r2SCAN with HSE06 band edges predicts that the point defect H(i) in trigonal ordered Ga0.5Al0.5N (P3m1, No. 156) (at the allowed chemical potentials that minimize its formation energy) has a formation energy for EF in the middle of the band gap of 2.18 eV.
r2SCAN with HSE06 band edges predicts that the point defect Si(Ta) in hexagonal Sr3Ta6Si4O26 (P-62m, No. 189) (at the allowed chemical potentials that minimize its formation energy) (remark: further charges may be stable) has a formation energy for EF in the middle of the band gap of 1.26 eV.